According to r²SCAN0, magnesium yttrium tin oxide (MgY2SnO6) (P-6m2) has a theoretical minimum direct energy gap of 3.446 eV.